Computed values

- ordered In0.5Ga0.5S, sheet: DFT (PBE) (remark: doubtful) valence band maximum below the vacuum level 6.18 eV
- BaSnTi2O6 (space group Amm2, no. 38): DFT (PBE) (remark: doubtful: it includes the strain energy of another functional's geometry) E_form -2.64 eV/atom
- thenardite (Na2SO4) (space group Fddd, no. 70), (001) in-plane biaxial strain of +3%: DFT (PBEsol) longest O–X distance (X = first-shell neighbor) 1.497 angstrom, lattice strain perpendicular to the (001) planes -1.236 %
- Ta2CrN3 (space group P-62m): DFT (PBEsol) calculated bandgap energy 0.00 eV